DFT results

When the junction between ZnCdSe (Zn fraction 0.1875) and ZnTe (substrate: Zn₀.₁₂₅Cd₀.₈₇₅Se(001)) is calculated with HSE06 with spin–orbit coupling, the CBO (ZnTe relative to Zn₀.₁₈₇₅Cd₀.₈₁₂₅Se) is 1.33 eV, the VBO (Zn₀.₁₈₇₅Cd₀.₈₁₂₅Se relative to ZnTe) is -0.815 eV, the computed band gap Eg of Zn₀.₁₈₇₅Cd₀.₈₁₂₅Se is 1.48 eV and the computed band gap Eg of ZnTe is 1.99 eV.
We ran r²SCAN on (Al,Ta)Ox-inserted amorphous SiO₂/HfO₂ (inserted cations: 75% Al, 25% Ta) (remark: a learned potential made the glass) and found that its added thickness is 2.30 Å and its formation energy per cation from the crystalline oxide is 0.328 eV.
We ran r2SCAN+rVV10 on Fm3̄m KI(100) on a P4/nmm NaMgAs(001) substrate and found that its work of separation is 0.204 J/m^2, its closest atomic contact across the interface is 3.21 Å and its dipole-induced potential shift at the interface is 0.196 eV.
We ran r2SCAN+rVV10 on Fm3̄m Rb₂PbCl₆(110) on a Fm3̄m Cs₂SnCl₆(110) substrate, lattice match 2 and found that its work of separation is 0.391 J/m^2, its closest atomic contact across the interface is 3.57 Å and its dipole-induced potential shift at the interface is 0.108 eV.
When Ta₄NiP [I422] is calculated with r²SCAN, the computed band gap Eg is 0.00 eV.
We ran r2SCAN+rVV10 with HSE06 band edges on P4/nmm TmOI(001) with a P6₃/mmc BN(0001) overlayer (remark: 4f levels left out) and found that its VBO (BN relative to TmOI) is -0.0136 eV and its CBO (BN relative to TmOI) is 1.49 eV.
We ran r²SCAN on Ti2Fe [I4/mcm] and found that its mean atomic volume is 15.5 Å³/atom.
When R-3c Ti2O3(11-20) on Amm2 La4O4Se3(010) is calculated with r2SCAN+rVV10 with HSE06 band edges (remark: this method failed a lab check: a barrier's change between two metals on one substrate), the n-type Schottky barrier is 0.218 eV and the p-type Schottky barrier is 2.01 eV.
We ran r2SCAN+rVV10 with HSE06 band edges on Fm-3m CaS(100) on R-3m RbErS2(0001) (remark: 4f levels left out) and found that its VBO (CaS relative to RbErS₂) is -3.04 eV and its CBO (CaS relative to RbErS₂) is -2.81 eV.
We ran r²SCAN on Mn₃Fe₂CoNi₃ [P4mm] and found that its ΔHf is -0.23 eV atom⁻¹.
When Fm3̄m TiC(100) on a Fm3̄m Pb(111) substrate is calculated with r2SCAN+rVV10, the work of separation is 1.34 J/m^2, the closest atomic contact across the interface is 2.43 Å and the Φ(TiC) − Φ(Pb) is 0.953 eV.
We ran HSE06 with spin–orbit coupling on the junction between In₀.₁₈₇₅Al₀.₈₁₂₅As₀.₈₁₂₅Sb₀.₁₈₇₅ and In₀.₁₈₇₅Al₀.₈₁₂₅As₀.₇₅Sb₀.₂₅ (substrate: InP(001)) and found that its CBO (In₀.₁₈₇₅Al₀.₈₁₂₅As₀.₇₅Sb₀.₂₅ relative to In₀.₁₈₇₅Al₀.₈₁₂₅As₀.₈₁₂₅Sb₀.₁₈₇₅) is 0.0424 eV, its VBO (In₀.₁₈₇₅Al₀.₈₁₂₅As₀.₈₁₂₅Sb₀.₁₈₇₅ relative to In₀.₁₈₇₅Al₀.₈₁₂₅As₀.₇₅Sb₀.₂₅) is -0.101 eV, its computed band gap Eg of In₀.₁₈₇₅Al₀.₈₁₂₅As₀.₈₁₂₅Sb₀.₁₈₇₅ is 1.69 eV and its computed band gap Eg of In₀.₁₈₇₅Al₀.₈₁₂₅As₀.₇₅Sb₀.₂₅ is 1.63 eV.